scalar-relativistic r2SCAN predicts that a two-atom system of uncharged N and Ar in free space (lowest electronic state found, unrestricted calculation) has an expectation value of S² at a separation of 0.35 Å of 0.75, an expectation value of S² at a separation of 0.4 Å of 0.75, an expectation value of S² at a separation of 0.45 Å of 0.75, an expectation value of S² at a separation of 0.5 Å of 0.75, an expectation value of S² at a separation of 0.6 Å of 0.76 and an expectation value of S² at a separation of 0.7 Å of 0.76.